DFT results

| crystal | symmetry | case | theory | result |
|---|---|---|---|---|
| InCrO3 | R3c | - | PBE | lattice constant a 5.306 Å; lattice constant c 13.85 Å; density 6.337 g/cm³; mean distance to the nearest neighbour 2.019 Å; shortest distance from O to its first shell of neighbours 1.992 Å; longest distance from O to its first shell of neighbours 2.290 Å |
| GaAl3N4 | P-4m2 | - | PBEsol | lattice constant a 3.120 Å; lattice constant c 8.795 Å; density 4.010 g/cm³; mean distance to the nearest neighbour 1.901 Å; shortest distance from N to its first shell of neighbours 1.892 Å; longest distance from N to its first shell of neighbours 1.943 Å |
| ordered Zr0.5Ti0.5Ge | Pmma | -1% biaxial strain in the (001) plane | PBEsol | lattice constant a 7.513 Å; lattice constant b 3.783 Å; lattice constant c 4.787 Å; density 6.941 g/cm³; mean distance to the nearest neighbour 2.669 Å; shortest distance from Ti to its first shell of neighbours 2.668 Å |
| Ge2SiN4 | Cc | at 8 GPa | PBEsol | lattice constant a 6.652 Å; lattice constant b 9.346 Å; lattice constant c 5.722 Å; density 5.256 g/cm³; mean distance to the nearest neighbour 1.766 Å; shortest distance from Ge to its first shell of neighbours 1.806 Å |